DFT results

BaTa4O6 in P4/mmm, neutral O vacancy, O-rich / r2SCAN / formation energy: 5.94 eV
AgTaO3 in R-3c, (01-15) surface / r2SCAN / ionization energy: 6.10 eV
jeppeite (potassium hexatitanate) in C2/m, No. 12 / r2SCAN / hole polaron level above the VBM: 1.56 eV / STH binding energy: 0.552 eV
(021)-oriented V2Al5Ge5 surface in Cmcm, No. 63 / PBEsol / surface energy per unit area: 1.09 J m-2